Computed values

vdW-DF3-opt2 predicts that tetragonal LiMgBN2 (#119) has a density of 1.84 g/cc and a formation energy ΔE_cp relative to the most competing phases of 8 meV per atom. When LiMgBN2 (tetragonal) is measured, the density is 1.81 g/cm³ (X-ray density).
r²SCAN gives orthorhombic BaB4O7 (#40) a density of 3.11 g/cc and an atomization energy per atom of 6.61 eV atom⁻¹. Experiment gives BaB4O7 (monoclinic, P21/c) a density of 3.57 g/cm³ (single crystal).
r²SCAN+rVV10 gives monoclinic MgCd2TeO6 (#14) a density of 6.91 g/cc, a formation energy ΔE_cp relative to the most competing phases of -17 meV per atom and an atomization energy per atom of 4.13 eV atom⁻¹.
r²SCAN predicts that Li2SbAs (P21/c) has a density of 4.16 g/cc, a formation energy ΔE_cp relative to the most competing phases of 61 meV per atom and an atomization energy per atom of 2.64 eV atom⁻¹.
r²SCAN gives WRe2Al (P63/mmc) a density of 16.18 g/cc, an atomization energy per atom of 6.53 eV atom⁻¹ and an electronic density of states at the Fermi level N(E_F) of 0.749 per eV per atom.
r²SCAN+rVV10 gives monoclinic K3Cu2AuAs2 (#12) a density of 4.99 g/cc, a formation energy ΔE_cp relative to the most competing phases of 2 meV per atom and an atomization energy per atom of 3.07 eV atom⁻¹.
rev-vdW-DF2 gives monoclinic CNOF5 (#6) a density of 1.93 g/cc and a formation energy ΔE_cp relative to the most competing phases of 12 meV per atom.
r²SCAN+rVV10 predicts that trigonal InTe (#156) has a density of 5.80 g/cc, an atomization energy per atom of 2.89 eV atom⁻¹ and an electronic density of states at the Fermi level N(E_F) of 0.05 per eV per atom. Experimentally, InTe (tetragonal, I4/mcm) has a density of 6.29 g/cm³.
r²SCAN+rVV10 gives rhombohedral Ca4BiAsI2 (#166) a density of 4.44 g/cc, a formation energy ΔE_cp relative to the most competing phases of 32 meV per atom and an atomization energy per atom of 3.66 eV atom⁻¹.
r²SCAN+rVV10 gives orthorhombic HgSnS3 (#20) a density of 5.25 g/cc, a formation energy ΔE_cp relative to the most competing phases of 78 meV per atom and an atomization energy per atom of 3.02 eV atom⁻¹.
r²SCAN gives tetragonal K4Li5Au (#139) (non-spin-polarized) a density of 1.64 g/cc, an atomization energy per atom of 1.58 eV atom⁻¹ and an electronic density of states at the Fermi level N(E_F) of 0.556 per eV per atom.
r²SCAN gives orthorhombic KCa4(BO3)3 (#40) a density of 3.15 g/cc and an atomization energy per atom of 6.17 eV atom⁻¹.
r²SCAN predicts that hexagonal ScTaN2 (#194) has a density of 9.83 g/cc, an atomization energy per atom of 7.26 eV atom⁻¹ and an electronic density of states at the Fermi level N(E_F) of 0.01 per eV per atom.
r²SCAN gives tetragonal SrPdGe3 (#107) a density of 6.59 g/cc, a formation energy ΔE_cp relative to the most competing phases of -21 meV per atom and an electronic density of states at the Fermi level N(E_F) of 0.35 per eV per atom.
r²SCAN predicts that trigonal Sr2Ca4N3Cl3 (#164) has a density of 3.31 g/cc, a formation energy ΔE_cp relative to the most competing phases of 16 meV per atom and an atomization energy per atom of 4.28 eV atom⁻¹.
r²SCAN gives tetragonal KCu7Se8 (#119) a density of 5.44 g/cc, a formation energy ΔE_cp relative to the most competing phases of 48 meV per atom, an atomization energy per atom of 3.29 eV atom⁻¹ and an electronic density of states at the Fermi level N(E_F) of 0.82 per eV per atom.
r²SCAN predicts that Cr3AlSi5 (C2) has a density of 5.01 g/cc, a formation energy ΔE_cp relative to the most competing phases of 31 meV per atom, an atomization energy per atom of 4.38 eV atom⁻¹ and an electronic density of states at the Fermi level N(E_F) of 0.26 per eV per atom.
r²SCAN gives rhombohedral LaYAu4Tl2 (#166) a density of 12.86 g/cc, a formation energy ΔE_cp relative to the most competing phases of 44 meV per atom, an atomization energy per atom of 3.87 eV atom⁻¹ and an electronic density of states at the Fermi level N(E_F) of 0.47 per eV per atom.
GGA-PBEsol gives hexagonal Li3CaHg2 (#191) a density of 6.16 g/cc and an electronic density of states at the Fermi level N(E_F) of 0.44 per eV per atom.
r²SCAN gives orthorhombic Rb2BiH (#63) a density of 3.56 g/cc and a formation energy ΔE_cp relative to the most competing phases of 13 meV per atom.
r²SCAN gives tetragonal BaRe2O8 (#82) a density of 5.22 g/cc, a formation energy ΔE_cp relative to the most competing phases of 22 meV per atom and an atomization energy per atom of 5.81 eV atom⁻¹. As measured, BaRe2O8 (phase not stated) has a density of 5.91 g/cm³.
r²SCAN gives zircon-type ScAsO4 (#141) a density of 4.41 g/cc, a formation energy ΔE_cp relative to the most competing phases of -117 meV per atom and an atomization energy per atom of 5.51 eV atom⁻¹.
r²SCAN gives olivine-type Mg2SnS4 a density of 3.21 g/cc, a formation energy ΔE_cp relative to the most competing phases of 10 meV per atom and an atomization energy per atom of 3.80 eV atom⁻¹. Measurements on it find a density of 3.237 g/cm³ (orthorhombic, single crystal, calculated from X-ray cell).
r²SCAN+rVV10 gives rhombohedral RbZrSe2 (#166) a density of 5.26 g/cc, a formation energy ΔE_cp relative to the most competing phases of 28 meV per atom, an atomization energy per atom of 4.61 eV atom⁻¹ and an electronic density of states at the Fermi level N(E_F) of 0.46 per eV per atom.